PBEsol run on Li3Fe3PtO8 in R-3m (remark: not the ground state; doubtful: two programs disagree under PBEsol) finished: near-Fermi-level density of states (DOS, window half-width ≈ 0.4 eV) = 0.391 states/eV per atom
PBEsol run on NbW3Si8 in Immm (remark: doubtful: the average over energy may be far from the value at the Fermi level itself, and can even change the other way) finished: near-Fermi-level density of states (DOS, window half-width ≈ 0.4 eV) = 0.233 states/eV per atom
LDA run on Cu3O4 in Fd-3m finished: near-Fermi-level density of states (DOS, window half-width ≈ 0.4 eV) = 0.989 states/eV per atom, spin polarization around the Fermi energy = 7.34 %, maximum local spin moment = 0.205 μB
vdW-DF-cx run on α-Fe2O3, magnetic ordering: ferromagnetic finished: near-Fermi-level density of states (DOS, window half-width ≈ 0.4 eV) = 0.776 states/eV per atom, spin polarization around the Fermi energy = -77.99 %, maximum local spin moment = 0.945 μB [lab value: Fe2O3 (α, corundum, R-3c): ordered moment = 5 μB (for Fe)]
PBE run on Hf2Nb5N7 in C2/m finished: near-Fermi-level density of states (DOS, window half-width ≈ 0.4 eV) = 0.396 states/eV per atom
PBEsol run on CrVSe4 in Imma finished: near-Fermi-level density of states (DOS, window half-width ≈ 0.4 eV) = 0.702 states/eV per atom, spin polarization around the Fermi energy = 61.55 %, maximum local spin moment = 2.649 μB
PBE+D3 run on Ga5AlN5P in P3m1, (0001)-plane biaxial strain: +1.5% finished: near-Fermi-level density of states (DOS, window half-width ≈ 0.4 eV) = 0.045 states/eV per atom, strain energy per atom = 5.665 meV/atom, average in-plane stress (tensile positive) = 4.650 GPa
r2SCAN run on NbZr3O8 in I4/mmm, at 6 GPa finished: near-Fermi-level density of states (DOS, window half-width ≈ 0.4 eV) = 0.334 states/eV per atom
PBE run on δ-MoN in P6_3mc, (0001)-plane biaxial strain: -1% finished: near-Fermi-level density of states (DOS, window half-width ≈ 0.4 eV) = 0.417 states/eV per atom, strain energy per atom = 4.213 meV/atom, average in-plane stress (tensile positive) = -6.235 GPa
r2SCAN run on Sc4Co7Ge6 in Im-3m, +1.6% uniaxial strain along [111], other dimensions held finished: near-Fermi-level density of states (DOS, window half-width ≈ 0.4 eV) = 0.556 states/eV per atom, strain energy per atom = 3.233 meV/atom, longitudinal stress in uniaxial tension (+) or compression (−) = 4.579 GPa
PBE run on TiNbN2 in P321 finished: near-Fermi-level density of states (DOS, window half-width ≈ 0.4 eV) = 0.406 states/eV per atom
PBE+D4 run on Ba4As3 in I-43d, -4.5% uniaxial strain along [001], other dimensions held finished: near-Fermi-level density of states (DOS, window half-width ≈ 0.4 eV) = 0.636 states/eV per atom, strain energy per atom = 15.67 meV/atom, longitudinal stress in uniaxial tension (+) or compression (−) = -3.335 GPa
PBE+D3(BJ) run on TaWSe2Te2 in P3m1, (0001)-plane biaxial strain: +0.75% (remark: doubtful) finished: near-Fermi-level density of states (DOS, window half-width ≈ 0.4 eV) = 0.453 states/eV per atom
PBEsol run on Co3PdSi8 in C2/m finished: near-Fermi-level density of states (DOS, window half-width ≈ 0.4 eV) = 0.283 states/eV per atom
LDA run on Ru3O4 in Fd-3m finished: near-Fermi-level density of states (DOS, window half-width ≈ 0.4 eV) = 1.127 states/eV per atom, spin polarization around the Fermi energy = -10.01 %, maximum local spin moment = 0.360 μB
PBE+D3(BJ) run on VPt3Te8 in P2/m finished: near-Fermi-level density of states (DOS, window half-width ≈ 0.4 eV) = 0.470 states/eV per atom, spin polarization around the Fermi energy = 32.38 %, maximum local spin moment = 1.841 μB